DFT results

compound & system & theory & ballistic conductance per area (across the (0001) plane) [×10¹⁵ S/m²] & ballistic conductance per area (across the (10-10) plane) [×10¹⁵ S/m²] & ballistic conductance per area (across the (11-20) plane) [×10¹⁵ S/m²] & ballistic conductance per area (across the (10-11) plane) [×10¹⁵ S/m²] \\
\hline
hcp hafnium metal & r2SCAN-relaxed structure & LAK & 0.546 & 0.503 & 0.511 & 0.511 \\